Calculated properties

Within DFT (r2SCAN), an O atom (bonded to 3 Zn at 1.84 to 1.91 Å) in amorphous Ga-Zn-O with Ga:Zn = 1:1 (defect-free, quenched sample 2) (remark: such values missed their lab check; a learned potential made the glass) is found to have a C_Q (e²qQ/h) of ¹⁷O of 4.97 MHz and a quadrupolar asymmetry of 0.08.